DFT (LDA) predicts that iodine replacing tellurium (next to 3 W) in ordered W0.5Mo0.5SeTe (space group Pmm2, orthorhombic) (substitution level 1/8) (remark: doubtful: it includes the strain energy of another functional's geometry) has a substitution energy of 0.38 eV. DFT (PBEsol) predicts that Cd2Th(11-20) (space group P6/mmm, hexagonal) (7.5 Å thick) (remark: doubtful) has a DOS near EF (about ±0.2 eV) of 1.014 states/eV per atom.